| crystal | space group | method | formation enthalpy [eV atom⁻¹] |
|---|---|---|---|
| MgZnPb2Br8 | #12 | HSE06+D3(BJ) | -1.3 |